CaHI2 (C2/m) was studied in r2SCAN+rVV10 shifted to the HSE06 gap, where its refractive index at 589 nm nearly normal to the bc plane equals 1.88, its real part of the refractive index for E ∥ b at 589 nm equals 1.92 and its n (λ = 589 nm, E at 7° to c) equals 1.93.

Y6Mg5Zn (Cmmm) was studied in r2SCAN meta-GGA, where its mean atomic volume equals 26.8 A^3/atom.

Rb2HgZn2Se4 (C2/m) was studied in r2SCAN+rVV10, where its Se 4p electron count per atom (filled states) equals 5.2 and its centre of gravity of the occupied Se 4p states with respect to the top of the valence band equals -2.45 eV.

Within r2SCAN+U, V4O7F5 (P1) is found to have an average atomic basin volume of vanadium from Bader analysis of 6.6 Å³, an average atomic basin volume of oxygen from Bader analysis of 14.2 Å³ and an average atomic basin volume of fluorine from Bader analysis of 13.5 Å³.